Simulation summary

We ran r2SCAN+rVV10 on CdZnSb2 (P21/c) and found that its volume is 26.4 Å³/atom.

When AuCoO2 (Pna21, No. 33) is calculated with r2SCAN+U, the volume is 15.5 Å³/atom.